First-principles data

| Compound | System | Method | Remark | net Mo GPC at 100 °C [atoms/nm²] | net Mo GPC at 200 °C [atoms/nm²] |
|---|---|---|---|---|---|
| thermal Mo ALD on Mo(321) with Mo((CH3)3CN)2(N(CH3)2)2 as the precursor and then N2H4 as the co-reactant | doses: 10 Pa for 2 s then 100 Pa for 10 s, with 5 s purges | a mean-field microkinetic model on r²SCAN+rVV10//rev-vdW-DF2 (worse than guessing on published processes) | this model missed its lab check; every site acts as a step edge in the model; the model has no sink for the precursor's carbon, so any that stays limits growth; saturation is unsure, as dense layers rebuild the surface; no growth of Mo, with solid C favoured; that may be false, as this functional puts deposition too far uphill | 0.00 | 0.00 |